First-principles data

| Formula | Symmetry | Case | Theory | Remark | Result | expt. |
|---|---|---|---|---|---|---|
| CrPt | P4/mmm, #123 | - | mBEEF | - | density of states within about 0.4 eV of the Fermi energy 0.988 states/eV per atom; max. atomic spin moment ms 2.843 μB | CrPt (CuAu (L1_0) type, P4/mmm): ordered moment = 2.24 μB (for Cr, 298 K, neutron diffraction) |
| Sc6SnGeSe4 | C2/m, #12 | lattice parameters set to Sc6SnGeS4 values | r²SCAN | - | density of states within about 0.4 eV of the Fermi energy 0.424 states/eV per atom | - |
| TaNb2Co8Al | R3m, #160 | opposite spins on successive (11-20) layers | WC | - | density of states within about 0.4 eV of the Fermi energy 1.329 states/eV per atom; max. atomic spin moment ms 0.010 μB | - |
| V3Se | I-42m | +3% uniaxial strain along [001] | r²SCAN | - | density of states within about 0.4 eV of the Fermi energy 0.844 states/eV per atom; elastic strain energy 7.287 meV per atom; stress along the uniaxial loading direction (positive for tension) 5.545 GPa | - |
| Co2Pt2NiAl | C2/m, #12 | magnetic moments in a 120° spiral | vdW-DF2 | - | density of states within about 0.4 eV of the Fermi energy 1.590 states/eV per atom; max. atomic spin moment ms 1.246 μB; total energy relative to the calculation initialised with parallel magnetic moments 152.2 meV per Co atom | - |
| Ti3B2O | C2/m, #12 | - | r2SCAN-L | - | density of states within about 0.4 eV of the Fermi energy 0.278 states/eV per atom | - |
| MnRh2Cd4 | P4/mmm, #123 | lattice parameters set to MnRh2Ga4 values | r²SCAN | - | density of states within about 0.4 eV of the Fermi energy 0.438 states/eV per atom; Voigt–Reuss–Hill shear modulus 49.74 GPa; Hill-averaged Young's modulus 140.8 GPa; elastic stiffness constant C11 395.2 GPa; elastic stiffness constant C12 161.2 GPa; elastic stiffness constant C13 262.3 GPa | - |
| Mn2IrCo2NiAl2 | Imma | - | r²SCAN | - | density of states within about 0.4 eV of the Fermi energy 0.375 states/eV per atom; spin polarization around the Fermi energy 38.70 %; max. atomic spin moment ms 3.377 μB | - |
| Ta2TiSiC4 | P3m1, #156 | ordering with P3m1 symmetry, 40% of pairs unlike | HSEsol | - | density of states within about 0.4 eV of the Fermi energy 0.310 states/eV per atom | - |
| TaNb3Ni8 | P3m1, #156 | +0.5% equibiaxial strain in (10-10) | GGA-PBEsol | - | density of states within about 0.4 eV of the Fermi energy 1.317 states/eV per atom; elastic strain energy 0.703 meV per atom; average in-plane stress (tensile positive) 1.968 GPa | - |
| Mg4Cd3Se5Te2 | R3m, #160 | - | SCAN | - | density of states within about 0.4 eV of the Fermi energy 0.084 states/eV per atom | - |
| Fe5CoRh2 | P4_2/mmc, #131 | - | HSE | - | density of states within about 0.4 eV of the Fermi energy 0.198 states/eV per atom; spin polarization around the Fermi energy -6.05 %; max. atomic spin moment ms 3.371 μB | - |
| Ir5Co | Amm2, #38 | FM configuration | LDA (VWN) | - | density of states within about 0.4 eV of the Fermi energy 1.300 states/eV per atom; spin polarization around the Fermi energy 1.51 %; max. atomic spin moment ms 0.904 μB | - |
| Ca2LaYAl4Si4 | C2/m | - | r2SCAN+SOC | - | density of states within about 0.4 eV of the Fermi energy 0.382 states/eV per atom | - |
| W3Cr3C2N4 | P3m1, #156 | - | HSE | - | density of states within about 0.4 eV of the Fermi energy 0.335 states/eV per atom; spin polarization around the Fermi energy 26.22 %; max. atomic spin moment ms 2.682 μB | - |
| ZrTiCo2 | P4/mmm, #123 | ordering with P4/mmm symmetry, 67% of pairs unlike | r²SCAN | - | density of states within about 0.4 eV of the Fermi energy 0.618 states/eV per atom; spin polarization around the Fermi energy 57.06 %; max. atomic spin moment ms 1.440 μB; ΔE relative to the Fm-3m configuration 2.863 meV per atom | - |
| ScRhPb | Pnma, #62 | - | v2-sregTM | - | density of states within about 0.4 eV of the Fermi energy 0.531 states/eV per atom | - |
| SrCaNb2O6 | Pmn21 | - | GGA-PBEsol | - | density of states within about 0.4 eV of the Fermi energy 0.293 states/eV per atom | - |
| Ni3Cu | Pmmn | - | r²SCAN | - | density of states within about 0.4 eV of the Fermi energy 1.064 states/eV per atom; spin polarization around the Fermi energy -69.38 %; max. atomic spin moment ms 0.678 μB | - |
| zirconium dodecaboride (ZrB12) | Fm-3m, #225 | - | PBEsol+D3(BJ)-ATM | - | density of states within about 0.4 eV of the Fermi energy 0.099 states/eV per atom | - |
| SiCoGe | Pnma, #62 | - | GGA-PBEsol | - | density of states within about 0.4 eV of the Fermi energy 0.585 states/eV per atom | - |
| Mo6Ni7 | R-3m | - | r²SCAN | - | density of states within about 0.4 eV of the Fermi energy 1.134 states/eV per atom | - |
| MnPb4 | Fmmm, #69 | -2% equibiaxial strain in (001) | r²SCAN | not the ground state; doubtful: the average over energy may be far from the value at the Fermi level itself, and can even change the other way | density of states within about 0.4 eV of the Fermi energy 0.572 states/eV per atom | - |
| ZrNbZn6 | Cmmm, #65 | ordered P4/mmm structure | vdW-DF2 | - | density of states within about 0.4 eV of the Fermi energy 0.544 states/eV per atom | - |
| Sc9Al3SO2 | P-3m1, #164 | - | GGA-PBEsol | - | density of states within about 0.4 eV of the Fermi energy 0.683 states/eV per atom; Voigt–Reuss–Hill shear modulus 62.07 GPa; Hill-averaged Young's modulus 154.3 GPa; elastic stiffness constant C11 179.7 GPa; elastic stiffness constant C12 57.34 GPa; elastic stiffness constant C13 64.41 GPa | - |
| Mo3ReSe4Te4 | Pm, #6 | under uniaxial strain of +1% in the [010] direction | SCAN | - | density of states within about 0.4 eV of the Fermi energy 0.287 states/eV per atom | - |
| V4CoSe8 | C2/m | on the lattice of Ti4CoSe8 | r²SCAN | - | density of states within about 0.4 eV of the Fermi energy 0.479 states/eV per atom; spin polarization around the Fermi energy 66.99 %; max. atomic spin moment ms 1.695 μB | - |
| NbMn3Pd12 | P4/mmm, #123 | - | GGA-PBEsol | - | density of states within about 0.4 eV of the Fermi energy 0.771 states/eV per atom; spin polarization around the Fermi energy 16.40 %; max. atomic spin moment ms 3.877 μB | - |
| Ni8AgAu3 | P-6m2, #187 | - | r²SCAN | - | density of states within about 0.4 eV of the Fermi energy 1.171 states/eV per atom; max. atomic spin moment ms 0.810 μB | - |
| ZrTiIr4Cu2 | P4/mmm, #123 | - | SOGGA | - | density of states within about 0.4 eV of the Fermi energy 0.735 states/eV per atom | - |
| AgAlSe2 | Amm2 | - | r2SCAN+D4 | - | density of states within about 0.4 eV of the Fermi energy 0.134 states/eV per atom | - |
| Ag7Pd2Sn2Sb | P-3m1, #164 | external pressure of 12 GPa | GGA-PBEsol | - | density of states within about 0.4 eV of the Fermi energy 0.277 states/eV per atom | - |